1. aluminium nitride [No. 186], hexagonal wurtzite, hydrostatic pressure held at 4 GPa, stretched along [2-1-10], other stresses kept at their hydrostatic values, stress and strain zeroed after pressurization: r²SCAN enthalpy change ΔH at a tensile strain of 15% 183.6 meV per atom, enthalpy change ΔH at a tensile strain of 16.2% 208.0 meV per atom
2. Ag in place of one Si atom 3.1 Å below the Si-terminated C54-TiSi2(111) surface, axes a < b < c: rev-vdW-DF2 (remark: the clean surface is partly reconstructed) Ag height above the topmost atoms of the clean surface -3.05 Å, off-centre displacement of the silver atom 0.07 Å, distance between Ag and the closest Si atom 2.59 Å, distance between Ag and the closest Ti atom 2.71 Å, partial charge on Ag from Bader analysis -0.61 e, maximum host-atom displacement 0.22 Å
3. osmium [No. 194], Nb_Os at the (0001) I2 stacking fault: PBEsol on r2SCAN geometries (remark: not checked against measurements) segregation energy at the site closest to the fault plane (negative = bound) -0.253 eV
4. bare W(110), ordered monolayer of the sulfonic acid C12H26O3S (R-SO3H → RSO3* + ½ H2, R = dodecyl): optB88-vdW on rev-vdW-DF2 geometries (remark: this kind of calculation missed its lab check) packing density with the lowest energy per molecule among 3.54, 4.04 and 4.72 4.72 molecules/nm²